When Cs₂B₁₂Br₁₂ (R3̄) is calculated with r2SCAN+rVV10, the formation energy from the elements is -0.8 eV atom⁻¹.

When Y₄CPS₂ (P2/m) is calculated with DFT-r2SCAN, the formation energy from the elements is -1.8 eV atom⁻¹.

When C12H16N4O6S (P21) is calculated with r2SCAN+rVV10, the formation energy from the elements is -0.4 eV atom⁻¹.

When Rh₄SnSb₃ (rhodium tin antimonide) (Pm) is calculated with DFT-r2SCAN, the formation energy from the elements is -0.5 eV atom⁻¹.

We ran DFT-r2SCAN on Li3Sc3TiSe8 (R-3m) and found that its formation energy from the elements is -1.7 eV atom⁻¹.

When Y2NiAlO6 (P21/c) is calculated with r2SCAN+U, the formation energy from the elements is -3.1 eV atom⁻¹.

We ran DFT-r2SCAN on Na₃OsN₃ (sodium osmium nitride) (Cmcm) and found that its formation energy from the elements is -0.3 eV atom⁻¹.

When chromous chloride (CrCl₂) (P2₁/c) is calculated with r2SCAN+U, the formation energy from the elements is -1.3 eV atom⁻¹. In the lab, CrCl2 (orthorhombic, Pnnm) shows a formation enthalpy of -395.4 kJ/mol (298 K).

We ran r2SCAN+rVV10 on Ge₂Te₂S (Cmc2₁) and found that its formation energy from the elements is -0.1 eV atom⁻¹.

When LaZr2Zn (P4mm) is calculated with DFT-r2SCAN, the formation energy from the elements is -0.1 eV atom⁻¹.

When C₃H₇NO₂ (P2₁2₁2₁) is calculated with r2SCAN+rVV10, the formation energy from the elements is -0.5 eV atom⁻¹.

We ran DFT-r2SCAN on Mn₂NiGe₂ (manganese nickel germanide) (Pmc2₁) and found that its formation energy from the elements is -0.1 eV atom⁻¹.